[HSE06] orthorhombic calcium metaplumbate(001) slab, outermost layer 2 O, subsurface O, from the bulk band edges: conduction band minimum below the vacuum level = 4.97 eV
[r²SCAN with HSE06 band edges] CaAl2O4 in P21/m, Ca on Al's site, site 2e at 0.35 0.25 0.87 (remark: further charges may be stable): 300 K emission peak width (FWHM) for capture of a CBM electron by the 0 charge state = 0.78 eV
[r2SCAN] CuMg₅O₆(131) slab in C2/m, no. 12, outermost layer CuMg₅O₆, subsurface CuMg₅O₆: γ_surf = 1.04 J/m^2
[HSE06] BaLu₂O₄ in Pnma, no. 62, Ce(Lu) center, 4c (0.07, 0.25, 0.39) (remark: further charges may be stable): ZPL position for hole capture by a center of charge 0 = 2.80 eV, reorganisation energy λ for hole capture by a centre of charge 0 = 1.13 eV, mean energy of the phonons coupled to hole capture by a centre of charge 0 = 63 meV, S (Huang–Rhys, lower bound) for h⁺ capture at q = 0 = 17.9, classical hole capture barrier (q = 0) = 0.62 eV, photoluminescence peak energy for radiative recombination of a valence-band hole with the defect in charge state 0 = 1.67 eV